Calculated properties

Compound  Space group  Method  Bulk modulus B<sub>0</sub> [GPa]
orthorhombic AuMn2Te6  No. 61  r2SCAN  44
rhombohedral BaMg<sub>2</sub>Cu<sub>9</sub>  #166  r2SCAN  92
orthorhombic Mo<sub>3</sub>RhPt<sub>2</sub>  #51  PBEsol  304
tetragonal Li<sub>2</sub>MnHfO<sub>4</sub>  #91  r2SCAN+U  112
orthorhombic Co<sub>12</sub>Zn<sub>3</sub>InN<sub>3</sub>  #38  r2SCAN  201
monoclinic Sc<sub>2</sub>Te<sub>3</sub>  #10  r2SCAN+rVV10  38
tetragonal Ta<sub>2</sub>Co<sub>2</sub>GaAs  #122  r2SCAN  200
Zr2Nb3AlGeSi2  P21  r2SCAN  166
trigonal BaSr<sub>2</sub>O<sub>3</sub>  #164  r2SCAN  86
Ca7Bi2S10  P-1  r2SCAN  55
tetragonal Th<sub>4</sub>Ge<sub>3</sub>Bi  #139  r2SCAN+rVV10  90
Ta2Al4C5  R-3m  r2SCAN  223
cubic RbPtSb  #198  r2SCAN  48
orthorhombic TaNi<sub>6</sub>Te<sub>2</sub>  #65  r2SCAN  116
tetragonal Sr<sub>2</sub>NiMoO<sub>6</sub>  -  r2SCAN+U  152
tetragonal Sc<sub>4</sub>Te<sub>5</sub>  #87  r2SCAN  52
MgAs2O6  C2/c  r2SCAN  68
orthorhombic LaRu<sub>2</sub>B<sub>2</sub>  #70  r2SCAN+rVV10  181
hexagonal LaNiSb  #194  r2SCAN  88
rhombohedral Zr<sub>2</sub>Mn<sub>3</sub>Ge  #166  r2SCAN  75
cubic MnCoNiGe  #216  r2SCAN  177
rhombohedral Na<sub>3</sub>LaO<sub>3</sub>  #148  r2SCAN+rVV10  68
hexagonal SmRhIn  #189  r2SCAN  103
tetragonal BaAl<sub>3</sub>Ge  #123  r2SCAN  47